Simulation summary

Q: What does HSE give for TiMoCN in P-6 (on the lattice of ZrMoCN)?
A: The computed band gap is 0.00 eV.

Q: What does HSE give for W$_2$Ni in I4/mcm?
A: The elastic constant C33 is 514.7 GPa, the elastic constant C44 is 177.5 GPa, the Poisson's ratio (Hill average) is 0.295, the longitudinal speed of sound in a polycrystal is 5.542 km/s, the transverse speed of sound in a polycrystal is 2.990 km/s and the elastic Debye temperature is 413.1 K.

Q: What does PET-OMat-S (machine-learned potential) give for TiZnBi in I4/mmm?
A: The formation energy is -0.15 eV per atom.

Task: estimate the PET-MAD-S 1.6 (machine-learned potential) result for Ba2CdO3 in P-3m1 (remark: without LO-TO splitting).
Answer: highest zone-center phonon frequency 415 cm⁻¹

Measurements on Sr2SiO4 (monoclinic, P21/c) find a refractive index of 1.732 (at 589 nm, middle principal value).
Q: What does r²SCAN give for distrontium silicate in I4/mmm?
A: The lowest optical phonon at the zone centre (negative if imaginary) is 149.1 cm⁻¹, the mean electronic relative permittivity is 3.538, the long-wavelength refractive index (mean over directions) is 1.881 and the birefringence (extraordinary less ordinary index) is -0.014.

Q: What does TM give for MgZnPb$_2$As$_4$ in I$\bar{4}$?
A: The formation energy is -0.01 eV per atom.

Q: What does vdW-DF give for La$_2$ScSnN in P4/mmm (in the La$_2$YSnN lattice)?
A: The density of states within about 0.2 eV of the Fermi level is 1.032 states/eV per atom.

Task: estimate the r²SCAN result for CSiGe$_2$ in Pmm2.
Answer: volume 15.9 Å³ per atom

Task: estimate the PET-OMat-S (machine-learned potential) result for CaAu$_2$Ge$_2$ in I4/mmm (remark: without LO-TO splitting).
Answer: highest zone-center phonon frequency 249 cm⁻¹

Q: What does B3LYP give for Hf$_2$GeS$_4$Se$_2$ in Cm?
A: The computed smallest direct gap is 1.716 eV.

Q: What does LDA give for TiTa$_2$Nb$_2$ in C2/m?
A: The volume is 16.9 Å³ per atom.

Task: estimate the HSE result for MnRuAl in P4/nmm.
Answer: formation energy 0.28 eV per atom

Task: estimate the r²SCAN result for La$_4$S$_4$TeSe in C2/m (remark: doubtful).
Answer: hole mass (harmonic mean over directions) 1.792 m_e

Q: What does r²SCAN give for CaLaZn$_3$In in P3m1?
A: The volume is 23.8 Å³ per atom.

Q: What does vdW-DF3-opt2 give for Sn$_3$Hg$_2$PbS$_6$ in P$\bar{3}$1m?
A: The volume is 24.0 Å³ per atom.

Task: estimate the optB88-vdW result for B20 RuGe.
Answer: volume 15.1 Å³ per atom